Compound, Symmetry, Theory, Volume [Å³ per atom]
Ge3SrZn6Zr, P-6, PET-MAD-S 1.6 (machine-learned potential), 17.9
ordered Ga0.5Al0.5As, P3m1, DFT-LDA, 22.3